First-principles data

orthorhombic V₂O₅ [Pmmn], (010) slab, 11.7 Å film
functional: PBEsol
surface energy σ: 0.69 J m-2